At the r2SCAN level, an O atom (bonded to 2 In, 1 Ga and 1 Zn; 3.56 Å from the defect) at an O vacancy (charge 0; the missing O was bonded to 1 In and 2 Ga; nearest metals Ga at 1.4 Å, Ga at 1.5 Å, In at 2.3 Å, In at 3.3 Å and In at 3.7 Å) in amorphous InGaZnO4 (cooled at 270 K/ps) (remark: not checked against measurements; a learned potential made the glass; includes a lasting rearrangement of the glass; with the core hole its sign may differ) shows a ΔEB(O 1s, initial state) with respect to the pristine-film O average of -0.01 eV and an initial-state O 1s core-level shift (CLS) from the same atom's binding energy in the pristine structure of -0.08 eV.
According to PBEsol, the band of the bend of OH bonded to Si (mixed with the motion of the slab's own bonds; the higher in wavenumber of 2 such; 3 modes per cell) at the reacting site before the step Mo(CO)6 → Mo(CO)5* + CO on α-cristobalite SiO2(101) with 4.9 single silanols per nm² (1.6 nm² cell) (remark: not checked against measurements) has an out-of-plane IR intensity per cell of 51 km/mol.